Simulation summary

Task: estimate the PBE+D3(BJ) result for BiAsS2 in P3m1.
Answer: enthalpy of formation -0.23 eV per atom

Q: What does DFT (PBEsol) give for VW4Ge3Si7 in Cm?
A: The enthalpy of formation is -0.33 eV per atom.

Task: estimate the DFT (LDA) result for HfNb2CN2 in P3m1, trigonal (remark: doubtful: it includes the strain energy of another functional's geometry).
Answer: enthalpy of formation -1.36 eV per atom

Task: estimate the DFT (PBEsol) result for CaPd2P2 in I4/mmm.
Answer: enthalpy of formation -0.93 eV per atom

Q: What does DFT (LDA) give for ordered SnS0.5Se0.5 in R-3m, rhombohedral?
A: The enthalpy of formation is -0.50 eV per atom.

Q: What does DFT (PBE) give for LaNi5In in P63/mmc, hexagonal?
A: The enthalpy of formation is -0.29 eV per atom.

Task: estimate the PW91 result for Ga2AlAs2Sb in Cm, monoclinic (remark: doubtful: it includes the strain energy of another functional's geometry).
Answer: enthalpy of formation -0.32 eV per atom

Q: What does DFT (PBE) give for Cu2Ta2P3Cl3 in Amm2, orthorhombic?
A: The enthalpy of formation is -0.40 eV per atom.